Calculated properties

Calculations on a vacancy of O next to a vacancy of O in HfZrO4 [Pc] (polar orthorhombic phase, Hf and Zr in alternate (001) planes, charge +1, spin 1/2, on the O site with 1 Hf and 2 Zr at a mean 2.11 Å and the O site with 2 Hf and 2 Zr at a mean 2.19 Å, about C1 symmetry, nucleus: Zr with 6 O at 2.10 to 2.21 Å, with the most spin) with HSE06 (remark: the isotropic part is numerically unsure by about 3 MHz; the isotropic part lacks core polarization) yield an isotropic hyperfine parameter a for zirconium-91 of -111 MHz.
Calculations on an As_{Zr} center in baddeleyite (ZrO2) (charge -2, spin 1/2, about C1 symmetry, nucleus: Zr with 7 O at 2.06 to 2.28 Å, 3.16 Å from the atom with the most spin) with HSE06 (remark: this charge is never the stable one; the isotropic part is numerically unsure by about 3 MHz; the isotropic part lacks core polarization) yield an isotropic hyperfine parameter a for zirconium-91 of 5.23 MHz.